formula & space group & case & functional & result \\
\hline
Ti$_{2}$Y$_{2}$SiGe & Imma, no. 74 & - & PBEsol & electronic density of states near the Fermi level (within about 0.4 eV) 1.076 states/eV per atom; G$_{VRH}$ 49.56 GPa; VRH Young's modulus 126.7 GPa; highest zone-center phonon frequency of the computed cell 304.4 1/cm; E$_{mix}$ (ref. YTiGe and YTiSi, both P4/nmm) 0.094 meV atom⁻¹; Poisson's ratio ν$_{H}$ in the Hill approximation 0.278 \\
NiCu$_{5}$Co$_{2}$ & P2/m, no. 10 & - & r2SCAN & electronic density of states near the Fermi level (within about 0.4 eV) 0.570 states/eV per atom; DOS spin polarization near E$_{F}$ -33.90 %; G$_{VRH}$ 69.74 GPa; VRH Young's modulus 185.2 GPa; highest zone-center phonon frequency of the computed cell 280.9 1/cm; largest atomic spin magnetic moment 1.964 μB \\
CGe$_{2}$Pb$_{5}$ & I$\bar{4}$2m, no. 121 & - & HLE17 & electronic density of states near the Fermi level (within about 0.4 eV) 0.289 states/eV per atom \\
Co$_{2}$RuScC & P4/mmm, no. 123 & - & HISS & electronic density of states near the Fermi level (within about 0.4 eV) 0.312 states/eV per atom; DOS spin polarization near E$_{F}$ -1.59 %; largest atomic spin magnetic moment 1.894 μB \\
MoCoPt2 & Cmcm & - & PBEsol & electronic density of states near the Fermi level (within about 0.4 eV) 1.035 states/eV per atom; DOS spin polarization near E$_{F}$ -17.07 %; G$_{VRH}$ 106.7 GPa; VRH Young's modulus 284.9 GPa; highest zone-center phonon frequency of the computed cell 224.3 1/cm; largest atomic spin magnetic moment 0.746 μB \\
Hf3Rh6Zn2Ga & Immm & at 5 GPa & PBEsol & electronic density of states near the Fermi level (within about 0.4 eV) 0.441 states/eV per atom \\
RuSr$_{4}$N$_{4}$ & C2/c, no. 15 & - & LDA & electronic density of states near the Fermi level (within about 0.4 eV) 0.485 states/eV per atom \\
NbCa$_{5}$O$_{6}$ & C2/m, no. 12 & [100] axis strained uniaxially by -1.2% & HLE17 & electronic density of states near the Fermi level (within about 0.4 eV) 0.545 states/eV per atom \\
TiTaN$_{2}$ & P321, no. 150 & lattice fixed to that of TaMoN$_{2}$ & r²SCAN+SOC & electronic density of states near the Fermi level (within about 0.4 eV) 0.380 states/eV per atom \\
ZnMg$_{4}$Ag & Cmmm, no. 65 & - & HSE06 & electronic density of states near the Fermi level (within about 0.4 eV) 0.289 states/eV per atom; highest zone-center phonon frequency of the computed cell 242.0 1/cm \\
Zr4Ta4Al3Ga & Amm2 & - & HSE12+SOC & electronic density of states near the Fermi level (within about 0.4 eV) 0.594 states/eV per atom \\
Pt$_{2}$Zr$_{2}$Se$_{7}$Te & P3m1, no. 156 & - & LDA & electronic density of states near the Fermi level (within about 0.4 eV) 0.263 states/eV per atom \\